Simulation summary

Compound & Space group & Functional & Surface formation energy [J/m^2] \\
\hline
FeLaO$_6$Te(10$\bar{1}$0) surface & P$\bar{3}$1c & DFT-r2SCAN & 1.08 \\
Sn$_2$Pd$_2$Ce (103) & P2$_1$/m & DFT-r2SCAN & 0.99 \\